{"compound": "AgSr₂Zn", "space_group": "Amm2, #38", "method": "r²SCAN", "density of states N(E) averaged over approximately E_F ± 0.2 eV [states/eV per atom]": 0.668, "average electron speed at the Fermi level [10⁵ m/s]": 4.374}
{"compound": "GeNSr₂Zn", "space_group": "P2₁/m, #11", "method": "r2SCAN+D3(BJ)-ATM", "density of states N(E) averaged over approximately E_F ± 0.2 eV [states/eV per atom]": 0.519}